Computed values

We ran r2SCAN+rVV10 on the etch step (*O)3Si(OSi(CH3)3) + HF(g) → (*O)2SiF(OSi(CH3)3) + *OH (HF breaking the Si-O back bond) on a-SiO2 with 2.1 OSiMe3/nm² and 2.1 OH/nm² (Si site with initial Si-O bond lengths of 1.59, 1.61, 1.65 and 1.65 Å, cleavage of the 1.65 Å bond, 1.45 nm² surface cell) (remark: one patch of a glass that a learned potential made; one site of one small amorphous model) and found that its Si-F distance at the transition state (a bond that the reaction forms) is 1.96 Å, its O-H distance at the transition state (a bond that the reaction forms) is 1.07 Å, its F-H distance at the transition state (a bond that the reaction breaks) is 1.33 Å, its Si-O distance at the transition state (a bond that the reaction breaks) is 1.86 Å and its lower bound on the transition state's imaginary frequency is 415 cm-1.